HSE06 gives the (S(N) + V(Al)) complex in wurtzite AlN (charge 0, spin 1, about Cs symmetry, nucleus: Al with 3 N at 1.86 to 1.87 Å and 1 S at 2.25 Å, 3.83 Å from the atom with the most spin, mean of 2 alike) (remark: the isotropic part lacks core polarization) a principal ²⁷Al hyperfine value (smallest in size) of 1.04 MHz, a principal ²⁷Al hyperfine value (middle in size) of 1.35 MHz and a principal ²⁷Al hyperfine value (largest in size) of 3.57 MHz.